Simulation summary

rev-vdW-DF2//r²SCAN+rVV10 gives the reaction SiH2(NEt2)2 → SiH(NEt2)2* + H* (SiH2(NEt2)2 = bis(diethylamino)silane) at a full inhibitor layer of (dimethylamino)trimethylsilane (bound by SiMe3(NMe2) → SiC5H14N* + ½ H2; 1.9 per nm²) on bare Ru(0001) surface (1.57 nm² of surface per supercell) (remark: not checked against measurements; the inhibitors move aside, over an unknown barrier) a reaction energy before product desorption, relative to the separated reactants of -1.31 eV. optB88-vdW//rev-vdW-DF2 gives the reaction Mo((CH3)3CN)2(N(CH3)2)2* + O* → Mo((CH3)3CN)2(CH3NCH2)(N(CH3)2)* + OH* on Mo(110) (remark: this method puts whole depositions too far uphill) a reaction energy for separately adsorbed reactants and products of 0.25 eV.